Calculations on H segregated at the Σ9 (114)[1-10] symmetric tilt grain boundary in fcc Cu (solute concentration at the boundary of 1 atom/1.08 nm²) with RPBE (remark: only its sign in r2SCAN was checked against measurements) yield a Rice-Wang change in work of separation per solute atom, solute at its most stable site on either fracture surface (negative if embrittling) of -0.56 eV.
Calculations on the aqueous cleavage of the Si-Si bond of Si(OH)F-Si on an edge of a ten-atom silicon cage capped with H, as on a (100) face (a cluster model of silicon), by F⁻ with NH4⁺ (associative reaction path, 1 M etchant as a preformed complex, 3 added explicit waters) with r2SCAN-D4/SMD//B3LYP-D4 (remark: this method missed its lab check; in ωB97M-V/SMD it lies below a neighboring minimum, so is no barrier from that side) yield an activation free energy from the separated reactants to the first transition state (Si–F bond formation) at 25 °C of 18.3 kJ/mol.